First-principles data

Crystal; Symmetry; Method; ΔE_f [eV per atom]
PdPt3Se8; R-3; DFT (PBEsol); -0.3
CaAg2Zn2; I4/mmm; r2SCAN meta-GGA; -0.2